First-principles data

DFT (PBEsol) run on titanium disilicide (TiSi2) (Fddd), silicon vacancy (VSi), a shortest, b intermediate, c longest (remark: the same calculation in r2SCAN missed its lab check on diffusion in compounds) finished: effective defect formation energy in the stoichiometric compound at 300 °C = 2.73 eV
DFT (PBEsol) run on Co adatom on Si-terminated fluorite CoSi2(311), ideal surface with the energetically preferred termination (remark: not checked against measurements; its lowest form is Si vacancy plus Si adatom plus Co adatom; this ideal face wouldn't be stable in equilibrium) finished: effective formation energy (stoichiometric bulk reference, 300 °C) = 0.59 eV
RPBE run on Al3Y (P6_3/mmc), Al_Y–V_Y defect complex (remark: the same calculation in r2SCAN missed its lab check on diffusion in compounds) finished: effective defect formation energy in the stoichiometric compound at 300 °C = 2.91 eV
RPBE run on surface vacancy V_Zr on L1_2-structured Zr3Al(100) with both Al and Zr in the top layer, top atoms rearranged into the most stable geometry found in the bulk-terminated surface cell (remark: not checked against measurements; uses lower magnetic states in which it wasn't relaxed) finished: effective formation energy (stoichiometric bulk reference, 300 °C) = 1.37 eV
DFT (r2SCAN) run on Al2Y (Fd-3m), Al on Y's site paired with one Y vacancy (remark: this method missed its lab check on diffusion in compounds) finished: effective defect formation energy in the stoichiometric compound at 300 °C = 3.53 eV
RPBE run on Al adatom on the Al/Cu-terminated (001) surface of C2/m CuAl, ideally truncated crystal, lowest-energy surface termination, cell angle beta of 125 degrees (remark: not checked against measurements) finished: effective formation energy (stoichiometric bulk reference, 300 °C) = 0.30 eV
DFT (PBEsol) run on the Al vacancy on Al-terminated D513 Cu2Al3(0001), ideal cut (remark: not checked against measurements; another, rearranged cut of this plane is lower; this ideal face wouldn't be stable in equilibrium) finished: effective formation energy (stoichiometric bulk reference, 300 °C) = 1.41 eV
RPBE run on Ru_ad on Al-terminated RuAl(111) (CsCl prototype), ideal surface with the energetically preferred termination (remark: not checked against measurements; this ideal face wouldn't be stable in equilibrium; uses lower magnetic states in which it wasn't relaxed) finished: effective formation energy (stoichiometric bulk reference, 300 °C) = 0.24 eV
DFT (PBEsol) run on IrAl (Pm-3m), Al_Ir–V_Ir defect complex (remark: the same calculation in r2SCAN missed its lab check on diffusion in compounds; pairs of vacancies form at almost no cost in this crystal) finished: effective defect formation energy in the stoichiometric compound at 300 °C = 2.98 eV
DFT (r2SCAN) run on the Si vacancy on Ni/Si-terminated δ-Ni2Si(101), ideal cut, lowest-energy termination (remark: not checked against measurements; may include the magnetism of the slab's underside; uses lower magnetic states in which it wasn't relaxed) finished: effective formation energy (stoichiometric bulk reference, 300 °C) = 0.90 eV
RPBE run on Al adatom on Al-terminated L10 TiAl(111), ideal surface with the energetically preferred termination (remark: not checked against measurements; uses lower magnetic states in which it wasn't relaxed; this ideal face wouldn't be stable in equilibrium) finished: effective formation energy (stoichiometric bulk reference, 300 °C) = -0.22 eV
DFT (r2SCAN) run on Al3Zr (Pm-3m), Zr vacancy (remark: this method missed its lab check on diffusion in compounds) finished: effective defect formation energy in the stoichiometric compound at 300 °C = 0.67 eV
RPBE run on Si adatom on Si/W-terminated W5Si3-type W5Si3(101), bulk-terminated surface (remark: not checked against measurements; uses lower magnetic states in which it wasn't relaxed; another, rearranged cut of this plane is lower; this ideal face wouldn't be stable in equilibrium) finished: effective formation energy (stoichiometric bulk reference, 300 °C) = -0.31 eV
DFT (PBEsol) run on lanthanum disilicide (LaSi2) (I4_1/amd), lanthanum–silicon divacancy (remark: the same calculation in r2SCAN missed its lab check on diffusion in compounds) finished: effective defect formation energy in the stoichiometric compound at 300 °C = 1.94 eV
DFT (PBEsol) run on trinickel silicide (Ni3Si) (Pm-3m), Si_Ni–V_Ni defect complex (remark: the same calculation in r2SCAN missed its lab check on diffusion in compounds) finished: effective defect formation energy in the stoichiometric compound at 300 °C = 2.63 eV
RPBE run on adatom of aluminum on the Al-terminated (100) facet of ScAl in the CsCl structure, ideal surface with the energetically preferred termination (remark: not checked against measurements) finished: effective formation energy (stoichiometric bulk reference, 300 °C) = 0.97 eV
RPBE run on Al vacancy on Al-terminated θ-CuAl2(211), ideal surface with the energetically preferred termination (remark: not checked against measurements; this ideal face wouldn't be stable in equilibrium) finished: effective formation energy (stoichiometric bulk reference, 300 °C) = 0.35 eV
DFT (PBEsol) run on the Rh adatom on Rh/Si-terminated MnP-type RhSi(101), top atoms shifted to the lowest form found in the cut's own cell (remark: not checked against measurements) finished: effective formation energy (stoichiometric bulk reference, 300 °C) = 1.23 eV
RPBE run on Al5Mo (R-3c), Mo_Al–V_Al defect complex (remark: the same calculation in r2SCAN missed its lab check on diffusion in compounds) finished: effective defect formation energy in the stoichiometric compound at 300 °C = 2.95 eV
DFT (r2SCAN) run on iridium monosilicide (IrSi) (Pnma), iridium–silicon divacancy (remark: this method missed its lab check on diffusion in compounds; the perfect crystal would probably distort at 0 K; the crystal distorts easily, so it may depend on the cell; may not be converged with the cell's size) finished: effective defect formation energy in the stoichiometric compound at 300 °C = 3.23 eV
RPBE run on nickel disilicide (NiSi2) (Fm-3m), Ni_Si–V_Si defect complex (remark: the same calculation in r2SCAN missed its lab check on diffusion in compounds; which defect holds an off-stoichiometry is unsure) finished: effective defect formation energy in the stoichiometric compound at 300 °C = 1.68 eV
DFT (r2SCAN) run on dipalladium silicide (Pd2Si) (P-62m), palladium self-interstitial (Pd_i) (remark: not checked against measurements; the crystal distorts easily, so it may depend on the cell) finished: effective defect formation energy in the stoichiometric compound at 300 °C = 0.77 eV
DFT (r2SCAN) run on ruthenium monosilicide (RuSi) (Pm-3m), ruthenium–silicon divacancy (remark: this method missed its lab check on diffusion in compounds) finished: effective defect formation energy in the stoichiometric compound at 300 °C = 1.22 eV
RPBE run on cobalt monosilicide (CoSi) (P2_13), cobalt vacancy (VCo) (remark: the same calculation in r2SCAN missed its lab check on diffusion in compounds) finished: effective defect formation energy in the stoichiometric compound at 300 °C = 1.14 eV
DFT (r2SCAN) run on V_Ta at the Si-terminated (211) surface of CuAl2-type Ta2Si, bulk-terminated surface (remark: not checked against measurements; may include the magnetism of the slab's underside; uses lower magnetic states in which it wasn't relaxed; another, rearranged cut of this plane is lower; this ideal face wouldn't be stable in equilibrium) finished: effective formation energy (stoichiometric bulk reference, 300 °C) = 0.11 eV
DFT (PBEsol) run on Ru2Si (Pnma), silicon self-interstitial (Si_i) (remark: not checked against measurements) finished: effective defect formation energy in the stoichiometric compound at 300 °C = 3.13 eV
DFT (PBEsol) run on the Si vacancy on Hf/Si-terminated CuAl2-type Hf2Si(101), ideal cut, lowest-energy termination (remark: not checked against measurements; this ideal face wouldn't be stable in equilibrium) finished: effective formation energy (stoichiometric bulk reference, 300 °C) = 1.36 eV
DFT (PBEsol) run on Ta vacancy on Al/Ta-terminated D022 Al3Ta(112), bulk-terminated surface (remark: not checked against measurements) finished: effective formation energy (stoichiometric bulk reference, 300 °C) = 0.15 eV
DFT (r2SCAN) run on Au surface vacancy on P21/m AuAl(10-1) with Al/Au termination, ideally truncated crystal, lowest-energy surface termination, cell angle beta of 92 degrees (remark: not checked against measurements; this ideal face wouldn't be stable in equilibrium) finished: effective formation energy (stoichiometric bulk reference, 300 °C) = 0.42 eV
RPBE run on silicon vacancy on the silicon-terminated (10-11) face of C40-type TaSi2, top atoms rearranged into the most stable geometry found in the bulk-terminated surface cell (remark: not checked against measurements; its lowest form is 2 × Si vacancy plus Si adatom) finished: effective formation energy (stoichiometric bulk reference, 300 °C) = 0.39 eV
DFT (r2SCAN) run on Al3Li (Pm-3m), Al_Li–V_Li defect complex (remark: this method missed its lab check on diffusion in compounds) finished: effective defect formation energy in the stoichiometric compound at 300 °C = 0.89 eV
RPBE run on Si vacancy on the Ni/Si-terminated (010) surface of MnP-type NiSi, bulk-terminated surface (remark: not checked against measurements; its lowest form is 2 × Si vacancy plus Si on Ni's site plus Ni adatom; a lower form of the defect may exist; this ideal face wouldn't be stable in equilibrium) finished: effective formation energy (stoichiometric bulk reference, 300 °C) = 0.54 eV